Calculated properties

Q: What does PBEsol ΔSCF on r2SCAN+rVV10 geometries give for an S atom (bonded to H and C, and to Zr of the surface; donating an H bond to O) of intact adsorbed MeSH on bare monoclinic-phase ZrO₂ (-111) substrate (surface coverage 0.75 nm⁻²) (remark: its lab check passed, but had no case like this; at best metastable, as a reacted form is lower)?
A: The S 2p3/2 binding energy (referenced to the vacuum level of the adsorbate-free surface, calibrated to one measured line) is 168.56 eV.

Task: estimate the r2SCAN ΔSCF on r2SCAN+rVV10 geometries result for a surface S atom (bonded to Zn, and to W of the adsorbate; accepting 2 H bonds from S; 0.2 Å below the adsorbate-free surface's top heavy atom) beside the adsorbed product of the step S-H* + WF6 → S-WF5* + HF on zinc-blende ZnS(110) at one H₂S per top Zn, of which 1/3 have split into SH and H (surface coverage 0.82 nm⁻²) (remark: its lab check passed, but had no case like this; the surface is metastable, as it has a lower form; the product may have lower forms; less sure, as electrons probably drifted into a level that the hole pulls down).
Answer: S 2p3/2 binding energy (referenced to the vacuum level of the adsorbate-free surface, calibrated to one measured line) 166.62 eV, EB(S 2p3/2) − EB(substrate S 2p3/2) 0.26 eV and final-state contribution to the S 2p3/2 core-level shift relative to the substrate peak 0.29 eV

Q: What does RPBE ΔSCF on r2SCAN+rVV10 geometries give for an S atom (in C2H5S; bonded to C, and to 3 W of the surface) of reacted EtSH (split into C2H5S (on W) and H (on W)) on W(110)-(2×1) with 0.5 ML of O in threefold hollow sites (surface coverage 0.88 nm⁻²) (remark: its lab check passed, but had no case like this; other products may be lower)?
A: The BE(S 2p3/2) relative to the Fermi edge with single-line experimental calibration is 162.56 eV.